Calculated properties

r²SCAN+rVV10 predicts that Au2Rb in P6/mmm, no. 191 has a least plasma energy over polarisations of 1.56 eV, a share of sunlight that a flat surface absorbs of 59 %, a plasmonic quality −ε1/ε2 at 1064 nm of 4.91, a reflectance at 1064 nm of 64 %, a transmittance of daylight through a film 10 nm thick of 55 % and a contrast of the reflectance between polarisations at 1064 nm of 82 points.